First-principles data

formula & space group & experiment & method & remark & formation energy [eV/atom] \\
\hline
ZrPtSi₂ & Pmn2₁, orthorhombic & - & DFT (r2SCAN) & doubtful: it includes the strain energy of another functional's geometry & -0.73 \\
ZnGeAsP & I2₁2₁2₁, orthorhombic & - & DFT (PBE) & - & -0.19 \\
SnSiGe₂ & I4̄2d, tetragonal & - & DFT (PBEsol) & doubtful: it includes the strain energy of another functional's geometry & 0.04 \\
LaPtNiSi₂ & I4mm, tetragonal & - & PET-OMat-S (machine-learned potential) & - & -0.88 \\
Hf₂TiSnS₈ & Pm, monoclinic & - & PBE+D3(BJ) & - & -1.31 \\
W₂Si₃Ge & Amm2, orthorhombic & - & DFT (PBEsol) & - & -0.32 \\
In6AlGaP8 & Pm & - & DFT (r2SCAN) & doubtful: it includes the strain energy of another functional's geometry & -0.42 \\
FeB-type TiSi & Pnma & formation enthalpy -39.2 kcal/mol (298 K) & WC & doubtful: it includes the strain energy of another functional's geometry & -0.84 \\
LiNbO3-type zinc metagermanate & R3c, rhombohedral & - & MACE-MPA-0 (machine-learned potential) & - & -1.63 \\
Pt₃Te₂Se₂S₂ & P1, triclinic & - & DFT (PBE) & doubtful: it includes the strain energy of another functional's geometry & -0.30 \\
Sn2Ge3Si7 & P3m1 & - & DFT (PBEsol) & - & 0.09 \\
La₄ScIn₃O₁₂ & P1̄, triclinic & - & DFT (PBE) & doubtful: it includes the strain energy of another functional's geometry & -2.75 \\